Simulation summary

The (10-1) surface of Sr2SiS4 (space group P21/m) was studied in DD-RSH-CAM, as a correction to r2SCAN (remark: about 0.7 eV more on a face of like energy), where its electron affinity χ calculated with DD-RSH-CAM equals 0.73 eV and its ionisation potential of the most stable crystal face calculated with DD-RSH-CAM equals 5.52 eV. The (010) facet of magnesium zinc sulfide MgZnS2 (space group Pmn21) was studied in DD-RSH-CAM, as a correction to r2SCAN+rVV10 (remark: about 0.4 eV less on a face of like energy), where its electron affinity χ calculated with DD-RSH-CAM equals 3.04 eV and its ionisation potential of the most stable crystal face calculated with DD-RSH-CAM equals 7.83 eV.